r²SCAN gives V3SiC (Cmcm, No. 63) a Drude plasma frequency of 3.14 eV, an RMS Fermi velocity of 2.73 ×10⁵ m/s, a figure of merit ρ_0λ of 15.2 ×10⁻¹⁶ Ω m², a ħω_p,min of 2.43 eV, a maximum plasma frequency of 4.18 eV and a ρλ product along the best axis of 9.13 ×10⁻¹⁶ Ω m².

r2SCAN+rVV10 gives La4YS7 (Cm, No. 8) a Drude plasma frequency of 1.94 eV, an RMS Fermi velocity of 5.13 ×10⁵ m/s, a figure of merit ρ_0λ of 68.6 ×10⁻¹⁶ Ω m², a ħω_p,min of 0.92 eV, a maximum plasma frequency of 2.88 eV and a ρλ product along the best axis of 32.4 ×10⁻¹⁶ Ω m².

r²SCAN predicts that Hf3Au4Al2 (C2/m) has a Drude plasma frequency of 4.85 eV, an RMS Fermi velocity of 5.66 ×10⁵ m/s, a figure of merit ρ_0λ of 12.4 ×10⁻¹⁶ Ω m², a ħω_p,min of 3.22 eV, a maximum plasma frequency of 7.01 eV and a ρλ product along the best axis of 6.21 ×10⁻¹⁶ Ω m².

r²SCAN gives Ni2CuGa (Fm-3m, No. 225) a Drude plasma frequency of 6.25 eV, an RMS Fermi velocity of 5.32 ×10⁵ m/s and a figure of merit ρ_0λ of 7.18 ×10⁻¹⁶ Ω m².

r²SCAN predicts that EuC2 (I4/mmm, No. 139) has a Drude plasma frequency of 1.15 eV, an RMS Fermi velocity of 0.98 ×10⁵ m/s, a figure of merit ρ_0λ of 49.2 ×10⁻¹⁶ Ω m², a ħω_p,min of 0.83 eV, a maximum plasma frequency of 1.28 eV and a ρλ product along the best axis of 36.7 ×10⁻¹⁶ Ω m².

r²SCAN gives Ti6BTe2 (P-62m, No. 189) a Drude plasma frequency of 1.87 eV, an RMS Fermi velocity of 1.40 ×10⁵ m/s, a figure of merit ρ_0λ of 21.9 ×10⁻¹⁶ Ω m², a ħω_p,min of 1.82 eV, a maximum plasma frequency of 1.96 eV and a ρλ product along the best axis of 21.4 ×10⁻¹⁶ Ω m².

r²SCAN gives MnFeSi4 (P4/mmm, No. 123) a Drude plasma frequency of 2.09 eV, an RMS Fermi velocity of 2.58 ×10⁵ m/s, a figure of merit ρ_0λ of 38.2 ×10⁻¹⁶ Ω m², a ħω_p,min of 1.75 eV, a maximum plasma frequency of 2.24 eV and a ρλ product along the best axis of 32.3 ×10⁻¹⁶ Ω m².

r²SCAN gives YCu2Zn10 (Fmmm, No. 69) a Drude plasma frequency of 5.38 eV, an RMS Fermi velocity of 7.27 ×10⁵ m/s, a figure of merit ρ_0λ of 13.4 ×10⁻¹⁶ Ω m², a ħω_p,min of 4.88 eV, a maximum plasma frequency of 6.04 eV and a ρλ product along the best axis of 11.5 ×10⁻¹⁶ Ω m².

r²SCAN gives NiCo5Te8 (F-43m, No. 216) a Drude plasma frequency of 2.21 eV, an RMS Fermi velocity of 3.36 ×10⁵ m/s, a figure of merit ρ_0λ of 36.8 ×10⁻¹⁶ Ω m² and a current spin polarization of 39 %.

r²SCAN predicts that Pd4CuZn3 (I4/mmm, No. 139) has a Drude plasma frequency of 6.17 eV, an RMS Fermi velocity of 7.99 ×10⁵ m/s, a figure of merit ρ_0λ of 11.3 ×10⁻¹⁶ Ω m², a ħω_p,min of 5.64 eV, a maximum plasma frequency of 6.42 eV and a ρλ product along the best axis of 9.88 ×10⁻¹⁶ Ω m².

r²SCAN predicts that Sr2Pt2Zn15 (R-3m, No. 166) has a Drude plasma frequency of 3.91 eV, an RMS Fermi velocity of 6.10 ×10⁵ m/s, a figure of merit ρ_0λ of 21.0 ×10⁻¹⁶ Ω m², a ħω_p,min of 3.51 eV, a maximum plasma frequency of 4.62 eV and a ρλ product along the best axis of 15.8 ×10⁻¹⁶ Ω m².

r²SCAN gives La3Al4Ge6 (P-3m1, No. 164) a Drude plasma frequency of 3.60 eV, an RMS Fermi velocity of 5.74 ×10⁵ m/s, a figure of merit ρ_0λ of 24.0 ×10⁻¹⁶ Ω m², a ħω_p,min of 0.91 eV, a maximum plasma frequency of 4.36 eV and a ρλ product along the best axis of 16.5 ×10⁻¹⁶ Ω m².

r2SCAN+rVV10 predicts that Ba6Si2I3Br (C2/m, No. 12) has a Drude plasma frequency of 0.42 eV, an RMS Fermi velocity of 1.47 ×10⁵ m/s, a figure of merit ρ_0λ of 471 ×10⁻¹⁶ Ω m², a ħω_p,min of 0.08 eV, a maximum plasma frequency of 0.58 eV and a ρλ product along the best axis of 247 ×10⁻¹⁶ Ω m².

r2SCAN+rVV10 predicts that Ca6P3F (Cmc21) has a Drude plasma frequency of 1.53 eV, an RMS Fermi velocity of 2.70 ×10⁵ m/s, a figure of merit ρ_0λ of 59.4 ×10⁻¹⁶ Ω m², a ħω_p,min of 1.19 eV, a maximum plasma frequency of 1.93 eV and a ρλ product along the best axis of 36.5 ×10⁻¹⁶ Ω m².

r²SCAN predicts that CoRuZnGa (I-4m2, No. 119) has a Drude plasma frequency of 4.44 eV, an RMS Fermi velocity of 4.95 ×10⁵ m/s, a figure of merit ρ_0λ of 12.8 ×10⁻¹⁶ Ω m², a ħω_p,min of 4.17 eV, a maximum plasma frequency of 4.56 eV and a ρλ product along the best axis of 12.2 ×10⁻¹⁶ Ω m².

r²SCAN predicts that Fe5B2P (I4/mcm) has a Drude plasma frequency of 3.63 eV, an RMS Fermi velocity of 2.85 ×10⁵ m/s, a figure of merit ρ_0λ of 13.3 ×10⁻¹⁶ Ω m², a ħω_p,min of 3.31 eV, a maximum plasma frequency of 3.79 eV and a ρλ product along the best axis of 12.8 ×10⁻¹⁶ Ω m².

r²SCAN gives Rh2PdZn4 (I4/mmm, No. 139) a Drude plasma frequency of 4.26 eV, an RMS Fermi velocity of 8.30 ×10⁵ m/s, a figure of merit ρ_0λ of 22.8 ×10⁻¹⁶ Ω m², a ħω_p,min of 3.64 eV, a maximum plasma frequency of 4.53 eV and a ρλ product along the best axis of 20.4 ×10⁻¹⁶ Ω m².

r2SCAN+rVV10 gives Ba2NbS4 (I4/mmm) a Drude plasma frequency of 2.46 eV, an RMS Fermi velocity of 4.73 ×10⁵ m/s, a figure of merit ρ_0λ of 41.5 ×10⁻¹⁶ Ω m², a ħω_p,min of 0.17 eV, a maximum plasma frequency of 3.01 eV and a ρλ product along the best axis of 27.7 ×10⁻¹⁶ Ω m².

r²SCAN predicts that SrCaSnN (Cmcm, No. 63) has a Drude plasma frequency of 3.71 eV, an RMS Fermi velocity of 9.05 ×10⁵ m/s, a figure of merit ρ_0λ of 36.4 ×10⁻¹⁶ Ω m², a ħω_p,min of 0.54 eV, a maximum plasma frequency of 6.02 eV and a ρλ product along the best axis of 14.8 ×10⁻¹⁶ Ω m².

r²SCAN predicts that B2 EuS has a Drude plasma frequency of 1.17 eV, an RMS Fermi velocity of 2.28 ×10⁵ m/s, a figure of merit ρ_0λ of 92.4 ×10⁻¹⁶ Ω m² and a current spin polarization of 100 %.

r²SCAN predicts that CaMnIrSi2 (I-4m2, No. 119) has a Drude plasma frequency of 3.70 eV, an RMS Fermi velocity of 5.60 ×10⁵ m/s, a figure of merit ρ_0λ of 21.3 ×10⁻¹⁶ Ω m², a ħω_p,min of 3.68 eV, a maximum plasma frequency of 3.73 eV and a ρλ product along the best axis of 20.7 ×10⁻¹⁶ Ω m².

r²SCAN predicts that Au5Ge2 (C2/c) has a Drude plasma frequency of 4.58 eV, an RMS Fermi velocity of 6.62 ×10⁵ m/s, a figure of merit ρ_0λ of 16.5 ×10⁻¹⁶ Ω m², a ħω_p,min of 4.28 eV, a maximum plasma frequency of 4.94 eV and a ρλ product along the best axis of 14.3 ×10⁻¹⁶ Ω m².

r²SCAN predicts that YScCu10 (Pmmm, No. 47) has a Drude plasma frequency of 5.51 eV, an RMS Fermi velocity of 5.91 ×10⁵ m/s, a figure of merit ρ_0λ of 10.4 ×10⁻¹⁶ Ω m², a ħω_p,min of 4.26 eV, a maximum plasma frequency of 7.34 eV and a ρλ product along the best axis of 6.38 ×10⁻¹⁶ Ω m².

r2SCAN+rVV10 predicts that RbYbInSe3 (Cmcm, No. 63) has a Drude plasma frequency of 1.19 eV, an RMS Fermi velocity of 1.60 ×10⁵ m/s, a figure of merit ρ_0λ of 106 ×10⁻¹⁶ Ω m², a ħω_p,min of 0.37 eV, a maximum plasma frequency of 1.74 eV and a ρλ product along the best axis of 47.2 ×10⁻¹⁶ Ω m².

r²SCAN predicts that Ba2LaPt (P4/nmm, No. 129) has a Drude plasma frequency of 1.61 eV, an RMS Fermi velocity of 2.91 ×10⁵ m/s, a figure of merit ρ_0λ of 61.4 ×10⁻¹⁶ Ω m², a ħω_p,min of 0.56 eV, a maximum plasma frequency of 1.93 eV and a ρλ product along the best axis of 43.6 ×10⁻¹⁶ Ω m².

r²SCAN predicts that TiPdCuAu (I-4m2, No. 119) has a Drude plasma frequency of 4.06 eV, an RMS Fermi velocity of 4.40 ×10⁵ m/s, a figure of merit ρ_0λ of 14.9 ×10⁻¹⁶ Ω m², a ħω_p,min of 2.64 eV, a maximum plasma frequency of 4.60 eV and a ρλ product along the best axis of 11.5 ×10⁻¹⁶ Ω m².

r²SCAN gives ScRu2Ga (P4/mmm, No. 123) a Drude plasma frequency of 5.82 eV, an RMS Fermi velocity of 4.86 ×10⁵ m/s, a figure of merit ρ_0λ of 7.83 ×10⁻¹⁶ Ω m², a ħω_p,min of 5.34 eV, a maximum plasma frequency of 6.67 eV and a ρλ product along the best axis of 5.80 ×10⁻¹⁶ Ω m².

r²SCAN gives PtCu14Zn (Amm2, No. 38) a Drude plasma frequency of 5.67 eV, an RMS Fermi velocity of 7.15 ×10⁵ m/s, a figure of merit ρ_0λ of 12.1 ×10⁻¹⁶ Ω m², a ħω_p,min of 5.09 eV, a maximum plasma frequency of 6.12 eV and a ρλ product along the best axis of 10.6 ×10⁻¹⁶ Ω m².

r²SCAN gives YPdAuSi2 (I-4m2, No. 119) a Drude plasma frequency of 5.52 eV, an RMS Fermi velocity of 8.42 ×10⁵ m/s, a figure of merit ρ_0λ of 13.9 ×10⁻¹⁶ Ω m², a ħω_p,min of 5.00 eV, a maximum plasma frequency of 6.42 eV and a ρλ product along the best axis of 10.5 ×10⁻¹⁶ Ω m².

r²SCAN predicts that La3Y2Rh2 (C2/m, No. 12) has a Drude plasma frequency of 2.84 eV, an RMS Fermi velocity of 3.17 ×10⁵ m/s, a figure of merit ρ_0λ of 20.7 ×10⁻¹⁶ Ω m², a ħω_p,min of 2.31 eV, a maximum plasma frequency of 3.37 eV and a ρλ product along the best axis of 15.2 ×10⁻¹⁶ Ω m².

r²SCAN gives Ni2RuZn (P4/mmm, No. 123) a Drude plasma frequency of 5.21 eV, an RMS Fermi velocity of 4.39 ×10⁵ m/s, a figure of merit ρ_0λ of 9.11 ×10⁻¹⁶ Ω m², a ħω_p,min of 3.30 eV, a maximum plasma frequency of 5.94 eV and a ρλ product along the best axis of 7.04 ×10⁻¹⁶ Ω m².

r²SCAN gives Mn2Pd3Ag (P4/mmm, No. 123) a Drude plasma frequency of 4.26 eV, an RMS Fermi velocity of 6.58 ×10⁵ m/s, a figure of merit ρ_0λ of 18.9 ×10⁻¹⁶ Ω m², a ħω_p,min of 3.06 eV, a maximum plasma frequency of 4.75 eV and a ρλ product along the best axis of 15.2 ×10⁻¹⁶ Ω m².